Simulation summary

Ca3Si8P14 (P21/c) / DD-r2SCANH / DD-r2SCANH minimum direct gap minus fundamental gap: 0.42 eV
chalcopyrite zinc silicon arsenide (I-42d) / DD-r2SCANH with spin-orbit coupling / DD-r2SCANH minimum direct gap minus fundamental gap: 0.00 eV
bismuth oxyselenide (I4/mmm) / DD-r2SCANH with spin-orbit coupling / DD-r2SCANH minimum direct gap minus fundamental gap: 0.84 eV
Ag2In2TeS3 (C2) / DD-r2SCANH with spin-orbit coupling / DD-r2SCANH minimum direct gap minus fundamental gap: 0.00 eV